Simulation summary

Compound; Space group; Case; Theory; Remark; Result; observed
cubic Al₄Co₈NbTi₃; Pm3̄m, No. 221; -; DFT (PBEsol); -; total magnetic moment per atom 0.30 μB/atom; -
trigonal S₃Se₂TeZn₆; P3m1, No. 156; In_{Zn} center (site 4 of 6), 1 in 18; DFT (r2SCAN); -; "lattice parameter along the a axis 3.988 Å; length of lattice vector c 19.64 Å; avg. dopant–NN distance (4 neighbors) 2.695 Å; relative change in mean atomic volume 2.326 %"; -
InGeTe3; -; sheet; TM; -; electron affinity (EA) 4.22 eV; -
tetragonal Au₂Cu₂Sn; I4mm, No. 107; neutral Cu_{Au} center (10-fold site), 25-atom cell; DFT (r2SCAN); -; DOS within ~0.4 eV of E_F 0.295 states/eV per atom; -
ScNbO4; C2/m; (110) surface, 3.7 Å film; MS-B86bl; doubtful: it includes the strain energy of another functional's geometry; surface energy per unit area 0.46 J/m^2; -
tetragonal Al₂IrTi (100); I4̄m2, No. 119; 7.8 Å film; MS-B86bl; -; vacuum work function 4.23 eV; -
tetragonal Co₂SnU₂ (100); P4/mbm, No. 127; 10.8 Å film; DFT (PBEsol); -; vacuum work function 3.30 eV; -
CuGaSeTe; I212121; -; PET-OMat-S (machine-learned potential); -; E_form -0.36 eV/atom; -
MgMoO4; Cmcm; neutral O interstitial, 36-atom cell, from the pure elements; hybrid DFT (HSE06); -; E_f 1.52 eV; -
tetragonal AgBa₂O₆Sb; I4/m, No. 87; neutral V_{Sb} center, 50-atom cell, from the pure elements; r²SCAN+D3(BJ); -; E_f 10.63 eV; -
tetragonal Ca₂InMg₃Zn₈; P4̄m2, No. 115; -; DFT (r2SCAN); -; E_form -0.20 eV/atom; -
NbOBr2; P-1; sheet, 2 layers; DFT-LDA; doubtful; reciprocal of the direction-averaged inverse hole effective mass 6.512 m₀; -
orthorhombic Al₅BaPd₂ (010); Immm, No. 71; 7.3 Å film; PET-MAD-S 1.6 (machine-learned potential); -; surface energy per unit area 1.21 J/m^2; -
cubic IrPTe; P2₁3, No. 198; neutral P_{Ir} center, 24-atom cell; DFT (PBEsol); -; "computed largest energy gap near the Fermi level 0.239 eV; computed HOMO-LUMO gap 0.000 eV"; -
monoclinic AgBaInP₂ (100); C2/m, No. 12; 12.9 Å film; DFT (r2SCAN); -; E_vac − E_VBM 3.60 eV; -
Ge5Si5C2; P1; neutral Ge vacancy (site 1 of 5), 48-atom cell; DFT (r2SCAN); -; DOS within ~0.4 eV of E_F 0.133 states/eV per atom; -
Na2TiF6; P-31m; O substituting for F, 1 in 18; DFT (PBEsol); -; "total magnetization of the cell 1 μB; largest local spin magnetic moment μ_spin 0.799 μB"; -
VO2; Cmcm; (110) surface, 9.3 Å film; hybrid DFT (HSE06); -; E_vac − E_VBM 5.24 eV; -
monoclinic Cl₆IrMn; C2, No. 5; -; DFT-LDA; -; volume 20.6 A^3/atom; -
rhombohedral AuSb; R3̄m, No. 166; -; rev-vdW-DF2; doubtful: it includes the strain energy of another functional's geometry; E_form -0.02 eV/atom; -
rhombohedral LaNi₉Y₂; R3̄m, No. 166; -; DFT (r2SCAN); -; E_form -0.33 eV/atom; -
hexagonal Au₂Pd₃Sr; P6/mmm, No. 191; neutral V_{Sr} center, 36-atom cell, from the pure elements; DFT (r2SCAN); -; E_f 4.72 eV; -
tetragonal Pb₂SSe (110); I4₁/amd, No. 141; 4.2 Å film; HSE06+BSE; -; "E_b (lowest direct exciton) 0.905 eV; E_opt (first bright exciton) 1.776 eV"; -
tetragonal CuOSeY; P4/nmm, No. 129; -; evGW0@r²SCAN; -; "computed largest energy gap near the Fermi level 2.066 eV; computed HOMO-LUMO gap 2.066 eV"; optical gap = 2.58 eV (tetragonal, powder, direct, diffuse reflection)
cubic Cs₂I₆Ta; Fm3̄m, No. 225; -; OFR2; -; DOS within ~0.2 eV of E_F 1.101 states/eV per atom; -
tetragonal InLa₂Zn₂ (100); P4/mbm, No. 127; 14.4 Å film; DFT (r2SCAN); -; DOS within ~0.2 eV of E_F 0.807 states/eV per atom; -
CoNiAl6; P-6m2; Pt substituting for Ni, 1 in 4; revTPSS; -; DOS within ~0.4 eV of E_F 0.338 states/eV per atom; -
monoclinic Ge₅Si₃; Cm, No. 8; -; DFT (r2SCAN); doubtful; ΔE_mix vs. P63/mmc Si and P63/mmc Ge 12.91 meV atom⁻¹; -
YZrAs; P4/nmm; (100) surface, 6.1 Å film; DFT (r2SCAN); -; vacuum work function 3.60 eV; -
Ba2Bi2S5; C2/m; (100) surface, 11.8 Å film; DFT-LDA; -; electron affinity (EA) 2.78 eV; -
Ba3SiO5; P-43m; neutral O vacancy (10-fold site), 36-atom cell; DFT (r2SCAN); -; "average outward movement of the atoms coordinating the defect site 0.025 Å; displacement d_max of the most displaced host atom 0.062 Å"; -
orthorhombic Al₄BaO₈Sr; Imm2, No. 44; neutral V_{O} center (site 1 of 3), 28-atom cell, from the pure elements; SevenNet-0+D3(BJ) (machine-learned potential); -; E_f 6.88 eV; -